Calculations on LaZn₂GaAl (space group Imm2) (at 8 GPa) with r²SCAN yield a maximum distance from Ga to its first-shell neighbors of 2.538 Å and a ΔV/V of -7.976 %.
Calculations on In₃Ga₄SbAs₆ (space group Cm) (-1% biaxial strain in the (001) plane) with r²SCAN yield a maximum distance from Ga to its first-shell neighbors of 2.615 Å and a strain perpendicular to the (001) plane of 0.573 %.
Calculations on Mn₃Ir₄Ga (space group Pmmm) (-0.8% biaxial strain in the (001) plane) with GGA-PBEsol (remark: doubtful) yield a maximum distance from Ga to its first-shell neighbors of 2.770 Å and a strain perpendicular to the (001) plane of 0.713 %.
Calculations on Ti₃Ga₄ (space group Immm) (-1% uniaxial strain along [100]) with r²SCAN yield a maximum distance from Ga to its first-shell neighbors of 3.040 Å and an avg. transverse strain ε_T of 0.278 %.
Calculations on Ga₂AlN₂P (space group Imm2) (-0.5% biaxial strain in the (010) plane) with r²SCAN yield a maximum distance from Ga to its first-shell neighbors of 2.018 Å and a strain perpendicular to the (010) plane of 0.264 %.
Calculations on Mg₂Co₂Ga₃ (space group C2/m) (-1% biaxial strain in the (001) plane) with r²SCAN yield a maximum distance from Ga to its first-shell neighbors of 3.124 Å and a strain perpendicular to the (001) plane of 0.906 %.
Calculations on Ga₄AlP₂As₃ (space group Imm2) (+2.4% biaxial strain in the (010) plane) with r²SCAN yield a maximum distance from Ga to its first-shell neighbors of 2.485 Å and a strain perpendicular to the (010) plane of -1.119 %.
With r²SCAN, we obtain for Au₂GaPb₂ (space group Cmc2₁) (-1.5% uniaxial strain along [100]) a maximum distance from Ga to its first-shell neighbors of 3.402 Å and an avg. transverse strain ε_T of 0.725 %.
Calculations on Ca₂Al₃Ga₅ (space group Amm2) (+2% biaxial strain in the (010) plane) with r²SCAN yield a maximum distance from Ga to its first-shell neighbors of 2.636 Å and a strain perpendicular to the (010) plane of -1.413 %.
With HSE, we obtain for InGa₃Al₄As₈ (space group C2) (at 1.5 GPa) a maximum distance from Ga to its first-shell neighbors of 2.468 Å and a ΔV/V of -1.970 %.
With r²SCAN, we obtain for Zn2In2GaGe (space group P1) (+0.8% biaxial strain in the (001) plane) a maximum distance from Ga to its first-shell neighbors of 2.754 Å and a strain perpendicular to the (001) plane of -0.556 %.
With r²SCAN, we obtain for Cr₄Fe₂AlGa (space group Pmmn) a maximum distance from Ga to its first-shell neighbors of 2.857 Å.